{"compound": "ZrPtSn", "space_group": "F-43m", "system": "(100) surface, ending in ZrSn over Pt, from the bulk band edges", "method": "DFT-r2SCAN", "EA [eV]": 3.29}
{"compound": "Ba2LaBiO6", "space_group": "C2/m", "system": "(100) surface, ending in O over 2 Ba, from the bulk band edges", "method": "DFT-r2SCAN", "EA [eV]": 1.85}
{"compound": "Ba3SrIrO6", "space_group": "R-3c", "system": "(02-21) surface, ending in O over O, BaSrO (out of BaSrO2) and O, from the bulk band edges", "method": "DFT-HSE06", "EA [eV]": 2.30}
{"compound": "(10-11) hexagonal delafossite FeAgO2 surface", "system": "outermost layer a half-occupied layer of Fe, subsurface O, from the bulk band edges", "method": "r2SCAN+U", "EA [eV]": 3.18}
{"compound": "(001) RuNiCa2O6 surface", "space_group": "C2/m, monoclinic", "system": "outermost layer Ni, subsurface O, from the bulk band edges", "method": "DFT-HSE06", "EA [eV]": 3.79}
{"compound": "(100) double perovskite Ti2FeCaO6 surface", "system": "outermost layer Ca2Fe2O4, subsurface 3 O, from the bulk band edges", "method": "r2SCAN+U", "EA [eV]": 2.32}
{"compound": "pseudowollastonite (CaSiO3)", "space_group": "C2/c", "system": "(112) surface, ending in O (out of SiO4) over Ca (out of CaSi), O, half a plane of Ca2Si2O4, O, O, Si (out of CaSi), CaO2, SiO3 (out of SiO4) and Ca2SiO2, from the bulk band edges", "method": "DFT-r2SCAN", "EA [eV]": 2.03}
{"compound": "SrTa2O6", "space_group": "C2/m", "system": "(10-1) surface, ending in O over O and Ta, from the bulk band edges", "method": "DFT-r2SCAN", "EA [eV]": 2.66}